| Compound | Space group | Method | Result |
|---|---|---|---|
| calcium copper antimonide CaCu2Sb2 | P4/nmm | DFT-r2SCAN | mean ε2 over 800–2500 nm (interband only, no Drude term) 11 |
| Y2Au5Zn5 | Pmmm | DFT-r2SCAN | wavelength at the reflectance minimum 480 nm; reflectance at the dip 39 % |
| rubidium lithium silver bromide RbLiAg2Br4 | I222 | r2SCAN+rVV10 | atomic volume 28.2 A^3/atom |
| ErMoO4F | P21/c | DFT-r2SCAN | modulus of rigidity 43.6 GPa; Young's modulus E 114 GPa; ν 0.31; crystal density 6.04 g cm⁻³; K 97.7 GPa; elastic anisotropy index Aᵁ 0.11 |
| Ti2MnIr intermetallic | Fm-3m | DFT-r2SCAN | ωp 3.15 eV; root-mean-square Fermi velocity 5.06 ×10⁵ m/s; interconnect figure of merit ρλ 27.3 ×10⁻¹⁶ Ω m² |
| titanium palladium phosphide TiPd5P | P4/mmm | DFT-r2SCAN | logarithmic derivative of the magnetic moment with respect to volume 2.83; K 186 GPa |
| zirconium aluminum germanide Zr3AlGe5 | Amm2 | DFT-r2SCAN | mean Bader charge on zirconium atoms 1.39 e; mean Bader charge on aluminum atoms 0.70 e; mean Bader charge on germanium atoms -0.98 e |
| cesium rubidium hydride CsRb5H6 | C2/m | r2SCAN + SOC | energy separation of the spin-split valence bands 0.00 meV; spin-splitting parameter α of the valence band 0.00 eV Å; conduction band spin-splitting energy 0.00 meV; conduction-band spin-splitting constant α 0.00 eV Å |
| magnesium molybdenum oxide MgMoO4 | I41/amd | DFT-r2SCAN | dE_g/dP -7.4 meV/GPa; calculated V(dE_g/dV) 0.72 eV; calculated derivative of the smallest direct gap with respect to ln V 0.72 eV; K 96.9 GPa |
| potassium niobium oxide KNb3O8 | Cmcm | DFT-r2SCAN | bulk modulus B 68 GPa |
| K4W2OCl10 | I4/mmm | r2SCAN+U+rVV10 | net magnetization 0.00 μ_B/atom |
| Fe3Co intermetallic | R-3m | DFT-r2SCAN | ωp 6.43 eV; root-mean-square Fermi velocity 7.53 ×10⁵ m/s; interconnect figure of merit ρλ 10.6 ×10⁻¹⁶ Ω m²; minimum plasma energy ħω_p 6.39 eV; maximum plasma frequency 6.53 eV; ρ0λ along the best axis 9.37 ×10⁻¹⁶ Ω m² |
| YPdCuSn intermetallic | F-43m | DFT-r2SCAN | imaginary part of the dielectric constant due to interband transitions at 0.5 eV 22; imaginary part of the dielectric constant due to interband transitions at 0.75 eV 13; imaginary part of the dielectric constant due to interband transitions at 1 eV 11; imaginary part of the dielectric constant due to interband transitions at 1.25 eV 23; imaginary part of the dielectric constant due to interband transitions at 1.5 eV 35; imaginary part of the dielectric constant due to interband transitions at 2 eV 23 |
| HfPd3Au2 intermetallic | Cmmm | DFT-r2SCAN | mean Bader charge on hafnium atoms 1.91 e; mean Bader charge on palladium atoms -0.33 e; mean Bader charge on gold atoms -0.46 e |
| tungsten iron boride W3FeB4 | Pmm2 | DFT-r2SCAN | worst-axis ρ0λ 28.1 ×10⁻¹⁶ Ω m² |
| titanium vanadium phosphide TiVP2 | P-3m1 | DFT-r2SCAN | atomic volume 15.1 A^3/atom |
| Sc3NiIr2Sn3 | P-62m | DFT-r2SCAN | atomic volume 18.1 A^3/atom |
| potassium cadmium telluride K6CdTe4 | P63mc | r2SCAN+rVV10 | mean Bader charge on potassium atoms 0.78 e; mean Bader charge on cadmium atoms 0.52 e; mean Bader charge on tellurium atoms -1.30 e |
| Ca2Ru2B2C | C2/m | DFT-r2SCAN | ħω_p (intraband, unscreened) 3.19 eV; minimum principal-axis bare plasma energy ħω_p,min 1.65 eV; lowest plasmon excitation energy 12.78 eV; αs (opaque sample) 56 %; daylight transmittance of a 10 nm film 35 %; spectral width of the hyperbolic regime 0.00 eV |
| cesium lead scandium iodide CsPbScI6 | P312 | r2SCAN+rVV10 | per-atom electron population of the occupied I(5p) states 5.4; normalized first moment of the occupied I 5p projected density of states about the VBM -1.34 eV |
| Sc2HfCo2 intermetallic | C2/c | DFT-r2SCAN | mean Bader basin volume V_Bader of Sc 11.9 Å³; mean Bader basin volume V_Bader of Hf 19.5 Å³; mean Bader basin volume V_Bader of Co 22.1 Å³ |
| LiPd2In | I4/mmm | DFT-r2SCAN | atomic volume 15.5 A^3/atom |
| strontium calcium germanide SrCaGe2 | Pmc21 | DFT-r2SCAN | bulk modulus B 46 GPa |
| MnIn2Se3S | P1 | r2SCAN+rVV10 | largest local spin moment inside an integration sphere 4.19 Bohr magnetons |
| yttrium zinc manganese oxide Y2ZnMnO6 | P21/c | r2SCAN+U | bulk modulus B 189 GPa |
| magnesium aluminum oxide MgAl2O4 | Imma | DFT-r2SCAN | elastic stiffness C11 396 GPa; elastic stiffness C12 75.7 GPa; elastic stiffness C13 153 GPa; elastic stiffness C22 409 GPa; elastic stiffness C23 145 GPa; elastic stiffness C33 346 GPa |
| GdCuSnSe2S | Cmcm | DFT-r2SCAN | Cu–S nearest-neighbor distance 2.38 Å; Cu–Se nearest-neighbor distance 2.46 Å; Gd–S nearest-neighbor distance 2.77 Å; Sn–Se nearest-neighbor distance 3.06 Å |
| Mn3O4F2 | P-1 | DFT-HSE06 | calculated smallest direct gap 2.31 eV |
| LaZnAl2 intermetallic | Pnma | DFT-r2SCAN | ħω_p (intraband, unscreened) 3.61 eV; minimum principal-axis bare plasma energy ħω_p,min 3.23 eV; lowest plasmon excitation energy 12.85 eV; αs (opaque sample) 44 %; daylight transmittance of a 10 nm film 20 %; spectral width of the hyperbolic regime 0.00 eV |
| CuS3O9 | Cc | DFT-HSE06 | magnitude of the largest Cu magnetic moment within atomic spheres 0.81 Bohr magnetons |
| copper zinc nickel oxide Cu3ZnNi4O12 | Im-3 | r2SCAN+U | per-atom electron population of the occupied O(2p) states 5.0; EF-referenced center of mass of the occupied O 2p partial DOS -3.48 eV |
| SmMgTl intermetallic | P-62m | DFT-r2SCAN | Mg–Tl nearest-neighbor distance 2.95 Å; Sm–Tl nearest-neighbor distance 3.26 Å |